| Formula | System | Theory | Ionization energy without geometry relaxation [eV] |
|---|---|---|---|
| gaseous PH2F | name: fluorophosphine | PBE0-D3(BJ)//ωB97X-D3(BJ) | 10.52 |